PBE predicts that the O2 Rh1 S2 W1(010) surface [Cmmm, no. 65] (4.0 Å film) has a work function φ of 5.93 eV.

PBE predicts that C1 Ge1 Si2 [R3m, no. 160] has a unit cell dimension a of 3.558 Å, a unit-cell parameter c of 17.76 Å, a density of 3.602 g/cm^3, a mean NN distance of 2.059 Å and a min. internuclear distance of 1.910 Å.

PW91 gives a neutral Cu interstitial (Cu_i) in As3 Ga2 In1 [P3m1, no. 156] (24-atom cell, from the pure elements) (remark: doubtful: it includes the strain energy of another functional's geometry) an E_form of 1.33 eV.

PBEsol gives the Co2 Fe2 Ni1 Pt1(010) surface [Amm2, no. 38] (3.6 Å film) a work function φ of 4.86 eV.

MACE-MPA-0 (machine-learned potential) gives a neutral Ti vacancy in rutile TiO2 [P42/mnm] (48-atom cell, O-rich) an E_form of 3.30 eV.

PBE gives a Pb-on-Sn substitution (PbSn) in Hf3 Sn1 Zr2 [Pmm2, no. 25] (25% Pb) a density of states within about 0.4 eV of the Fermi energy of 0.905 states/eV per atom.

PBE+D3(BJ) gives a 2D sheet of ordered W0.5Mo0.5O2 [Cm, no. 8] (1 layer) a mean NN distance of 2.038 Å, a vertical height h between the lowest and highest atoms of 2.470 Å, a unit cell dimension a of 2.825 Å and a unit cell dimension b of 4.894 Å.

r2SCAN gives Ge1 Mg1 O6 Sn1 Ti1 [R3, no. 146] a formation energy of -2.26 eV/atom.

LDA gives the Al1 Co2 Rh1(110) surface [Pmmm, no. 47] (8.4 Å film) a density of states within about 0.2 eV of the Fermi energy of 1.316 states/eV per atom, a near-EF spin polarization of -45.06 % and a maximum local spin moment of 1.370 μB.

PBE gives C1 Ge1 Si6 [Pm, no. 6] a mean Ge–neighbor distance (4 nearest neighbors) of 2.314 Å and a mean C–neighbor distance (4 nearest neighbors) of 2.053 Å.

AM05 predicts that a neutral vacant Hf site (VHf) in Hf1 N1 Zr1 [Pmn21, no. 31] (24-atom cell, from the pure elements) (remark: doubtful: it includes the strain energy of another functional's geometry) has an E_form of 4.33 eV.

SCAN gives lead sulfite [P21/m, no. 11] a theoretical max. energy gap near EF of 3.640 eV and a theoretical highest occupied to lowest unoccupied eigenvalue gap of 3.640 eV.

PBE0@PBE gives the ordered AlP0.5As0.5(010) surface [Cm, no. 8] (6.0 Å film) a theoretical minimum vertical band gap of 1.654 eV.

PBE gives the (100) surface of Mg4PdZn [C2/m] (10.1 Å film) a mean NN distance of 2.775 Å, a vertical distance between the film's topmost and bottommost nuclei of 8.228 Å and a min. internuclear distance of 2.750 Å.

PBEsol predicts that the zincblende gallium bismuthide(110) surface [F-43m, no. 216] (8.9 Å film) has a mean NN distance of 2.730 Å, a vertical distance between the film's topmost and bottommost nuclei of 7.337 Å and a min. internuclear distance of 2.720 Å.

PBEsol gives a Zr-on-Ti substitution (ZrTi) in titanium nitride (12.5% Zr) a density of states within about 0.4 eV of the Fermi energy of 0.403 states/eV per atom.

r2SCAN gives a Cd-on-Li substitution (CdLi) (next to 4 Bi and 4 Li) in cubic lithium bismuthide [Fm-3m, no. 225] (1 in 24) a theoretical highest occupied to lowest unoccupied eigenvalue gap of 0.000 eV.

PBEsol predicts that a neutral Ti antisite on the Ta site (TiTa) in Ge1 Si1 Ta1 Ti1 [Pmm2, no. 25] (32-atom cell, from the pure elements) has an E_form of -0.63 eV.

PBE gives a neutral vacant In site (VIn) in cubic indium nitride (32-atom cell) an average outward displacement of the defect's nearest neighbors of 0.256 Å and a greatest distance moved by any host atom of 0.256 Å.

HSE06@PBE gives ordered K0.5Na1.5TeO3 [P-3, no. 147] a theoretical band gap of 4.73 eV.

PBEsol predicts that the hcp cobalt(0001) surface (14.1 Å film) has a density of states within about 0.2 eV of the Fermi energy of 0.902 states/eV per atom, a near-EF spin polarization of -64.84 % and a maximum local spin moment of 1.788 μB.

LDA predicts that a neutral vacant As site (VAs) (3-fold site) in a sheet of arsenic triselenide (30-atom cell) (remark: doubtful) has a work function φ of 5.42 eV.

SCAN predicts that the (010) facet of mohite (dicopper tin trisulfide) (5.7 Å film) has an EA of 4.98 eV.

PBEsol predicts that ordered Sc0.25Ga0.25Al0.5N [P-42m, no. 111] has a cell volume per atom of 11.6 A^3/atom.